At the r2SCAN+rVV10 level, TlGe2I5 [I4/mcm] shows a m*_DOS,e of 0.80 m0, an electron effective mass in the lightest direction of 0.18 m0, a splitting between the lowest and next conduction bands at the conduction band minimum of 0.82 eV, a density of states effective mass of holes mdh of 2.62 m0, an effective hole mass mh* along the direction of smallest mass of 1.05 m0 and an effective hole mass mh* along the direction of largest mass of 1.26 m0. At the r2SCAN+rVV10 level, ZrIrBi [F-43m] shows a m*_DOS,e of 0.11 m0, an electron effective mass in the lightest direction of 0.12 m0, a maximum directional electron effective mass of 0.12 m0, a splitting between the lowest and next conduction bands at the conduction band minimum of 2.50 eV, a density of states effective mass of holes mdh of 1.77 m0 and an effective hole mass mh* along the direction of smallest mass of 0.55 m0. According to r2SCAN+rVV10, ZrRhBi [F-43m] has a m*_DOS,e of 3.66 m0, an electron effective mass in the lightest direction of 1.29 m0, a maximum directional electron effective mass of 1.29 m0, a splitting between the lowest and next conduction bands at the conduction band minimum of 0.38 eV, a density of states effective mass of holes mdh of 1.61 m0 and an effective hole mass mh* along the direction of smallest mass of 0.53 m0. At the r2SCAN+rVV10 level, InCl [P4/nmm] shows a m*_DOS,e of 1.14 m0, an electron effective mass in the lightest direction of 0.36 m0, a maximum directional electron effective mass of 0.45 m0, a splitting between the lowest and next conduction bands at the conduction band minimum of 1.15 eV, a density of states effective mass of holes mdh of 2.04 m0 and an effective hole mass mh* along the direction of smallest mass of 0.66 m0. At the r2SCAN+rVV10 level, indium selenobromide (InSeBr) [C2/m] shows a m*_DOS,e of 0.31 m0, an electron effective mass in the lightest direction of 0.27 m0, a maximum directional electron effective mass of 0.40 m0, a splitting between the lowest and next conduction bands at the conduction band minimum of 0.34 eV, a density of states effective mass of holes mdh of 2.55 m0 and an effective hole mass mh* along the direction of smallest mass of 0.44 m0. At the r2SCAN meta-GGA level, Ac2ZnO4 [P4/nmm] shows a m*_DOS,e of 0.71 m0, an electron effective mass in the lightest direction of 0.36 m0, a maximum directional electron effective mass of 7.27 m0, a splitting between the lowest and next conduction bands at the conduction band minimum of 0.55 eV, a density of states effective mass of holes mdh of 2.29 m0 and an effective hole mass mh* along the direction of smallest mass of 0.53 m0. At the r2SCAN meta-GGA level, SrZrN2 [P4/nmm] shows a m*_DOS,e of 1.09 m0, an electron effective mass in the lightest direction of 0.25 m0, a splitting between the lowest and next conduction bands at the conduction band minimum of 0.93 eV, a density of states effective mass of holes mdh of 1.83 m0, an effective hole mass mh* along the direction of smallest mass of 0.48 m0 and an effective hole mass mh* along the direction of largest mass of 4.82 m0. According to r2SCAN meta-GGA, Li4CaN2 [I41/amd] has a m*_DOS,e of 0.33 m0, an electron effective mass in the lightest direction of 0.30 m0, a maximum directional electron effective mass of 0.36 m0, a splitting between the lowest and next conduction bands at the conduction band minimum of 1.55 eV, a density of states effective mass of holes mdh of 6.52 m0 and an effective hole mass mh* along the direction of smallest mass of 2.26 m0.